formula, symmetry, functional, bulk elastic modulus [GPa]
Se1 Sn3 Zr5, "P6_3/mcm, #193", r2SCAN, 117
Sm2PdGa12, P4/nbm, r2SCAN, 82
Ge6 Hf4 Ir7, "Im-3m, #229", r2SCAN, 222
Ag1 Ga2 Y3, "P-3m1, #164", r2SCAN, 72
Ga1 Ir1 S3, "P2_1/m, #11", r²SCAN+rVV10, 46
As4 Ba3 P2 Sr3, "P-62m, #189", r²SCAN+rVV10, 42
Co1 Cu2 La4, "C2/m, #12", r2SCAN, 40
Mg4ZnIn7, P-3m1, r2SCAN, 48
Ge1 Pd5 Y1, "P4/mmm, #123", r2SCAN, 147
In5 Mn2 Nb4, "P2/m, #10", r2SCAN, 107
Fe3 Rh4 Zn1, "R-3m, #166", r2SCAN, 212
K2 P3, "Fmmm, #69", r²SCAN+rVV10, 21
β-HfNI, -, r²SCAN+rVV10, 54
HgCr2O4, Fd-3m, r²SCAN+U, 180
Bi4 Pd4 Zr3, "Pm, #6", r2SCAN, 87
Hg2P2O7·2H2O, "P-1, #2", r2SCAN, 41